Calculated properties

GaZr$_{4}$N$_{2}$S (No. 187) by DFT (r2SCAN) => ε$_{2}$ at 0.5 eV excluding the intraband (Drude) term 69, ε$_{2}$ at 0.75 eV excluding the intraband (Drude) term 42, ε$_{2}$ at 1 eV excluding the intraband (Drude) term 35, ε$_{2}$ at 1.25 eV excluding the intraband (Drude) term 24, ε$_{2}$ at 1.5 eV excluding the intraband (Drude) term 22, ε$_{2}$ at 2 eV excluding the intraband (Drude) term 17